Calculated properties

HSE06+D3 gives AuIn11Se36Si12 [No. 1] a formation energy from the elements of -0.55 eV per atom.

r2SCAN gives LiSi6N4 [Cc] a formation energy from the elements of -0.86 eV per atom.